Computed values

According to r2SCAN+rVV10, tricarbonyl(trimethylenemethane)ruthenium adsorbed on a full inhibitor layer of trichloro(propyl)silane (bound by Si(nPr)Cl3 + H* → SiC3H7Cl2* + HCl; 2.6 per nm²), less one molecule per cell, on a-Si3N4 surface bearing 4.3 NH2 groups and 4.3 NH groups per nm² (1.16 nm² cell) (remark: one patch of a glass that a learned potential made; the slab has a lower form) has a minimum interatomic distance between C of the adsorbed molecule and Cl of the inhibitor layer of 3.37 Å, a h(Ru) of the precursor above the uppermost heavy atom of the unperturbed layer of 1.8 Å and a sum of the Bader net atomic charges over the adsorbed molecule of -0.02 e.